We ran HSE06 ΔSCF on r²SCAN geometries on an O atom (of a hydroxyl; neighbours Zn at 2.03 Å (which has 4 O), Zn at 2.08 Å (4 O), In at 2.28 Å (6 O); H at 0.996 Å; 1.0 Å from the defect) at interstitial H (charge +1; as a hydroxyl; nearest metals Zn at 2.3 Å, Zn at 2.6 Å, In at 2.6 Å, In at 2.6 Å and Ga at 2.8 Å) in a-In–Ga–Zn–O with cation ratio In:Ga:Zn = 5:1:3 (remark: a learned potential made the glass; without the cell's charged background, about 0.2 eV higher per unit of positive charge) and found that its core-electron binding energy shift ΔCEBE of O 1s from the O mean in the defect-free film is 1.39 eV. We ran rev-vdW-DF2 on RuCl3 on Ru(0001) (remark: this method missed its lab check; some starts fell apart, so it may be short-lived) and found that its ΔE$_{ads}$ (negative for stable adsorption) is -5.29 eV and its formation energy, ΔE$_{form}$, using solid Ru, HCl gas and H$_{2}$ gas as references is -2.56 eV. We ran HISS on the •Ga≡N3 defect near the Al$_{2}$O$_{3}$/Al$_{0.25}$Ga$_{0.75}$N(0001) interface (0.9 Å into the Al0.25Ga0.75N from interface 1, the Ga face, (0001), of Al0.25Ga0.75N against Al2O3, total charge 0, reaction: Ga• + H2O → Ga-OH + H) (remark: one path at one site in one model; the released atom ends up bonded, not free; not checked against measurements) and found that its TS energy referenced to the separated reactants, neutral dangling bond and gas-phase H$_{2}$O is 1.59 eV and its energy of the final state with respect to the neutral dangling bond plus free H$_{2}$O is 1.08 eV. When orthorhombic Ni$_{3}$Sb (with the a axis shorter than b) is calculated with LAK (remark: not checked against measurements), the G/A (ballistic) across (001) is 0.863 ×10¹⁵ S/m², the G/A (ballistic) across (100) is 0.979 ×10¹⁵ S/m², the G/A (ballistic) across (010) is 0.751 ×10¹⁵ S/m², the G/A (ballistic) across (110) is 0.926 ×10¹⁵ S/m², the G/A (ballistic) across (101) is 0.963 ×10¹⁵ S/m² and the G/A (ballistic) across (011) is 0.804 ×10¹⁵ S/m².